Computed values

the reaction Ru(CH3CH(CH2)CH3)Cl3* → RuCl3* + CH3CH(CH2)CH3* on Al-terminated RuAl(100) by harmonic transition-state theory on optB88-vdW//rev-vdW-DF2 (remark: the same calculation in rev-vdW-DF2 missed its lab check on barriers; a bond is so stretched that an adsorbate may be little more than its pieces) → log₁₀(k_−1/s⁻¹), reverse step, per site with θ = 1 for each reacting adsorbate, T = 300 °C 3.7
SiBrI_ads → SiI_ads + Br_ads on silicon-terminated tetragonal MoSi2(112) by harmonic transition-state theory on rev-vdW-DF2 (remark: this method missed its lab check on barriers; the surface itself rearranges) → log₁₀(k_−1/s⁻¹), reverse step, per site with θ = 1 for each reacting adsorbate, T = 300 °C 7.9
MoF6* + Al* → MoF5* + AlF* step on the (321) surface of Mo by harmonic transition-state theory on RPBE//rev-vdW-DF2 (remark: only an estimate, as no saddle converged; a reactant or product has no intact minimum) → log₁₀(k_−1/s⁻¹), reverse step, per site with θ = 1 for each reacting adsorbate, T = 300 °C -8.7
reaction CH* → C* + H* on Si-terminated C54-TiSi2(111) by harmonic transition-state theory on RPBE//rev-vdW-DF2 (remark: the surface itself rearranges) → log₁₀(k_−1/s⁻¹), reverse step, per site with θ = 1 for each reacting adsorbate, T = 300 °C 5.1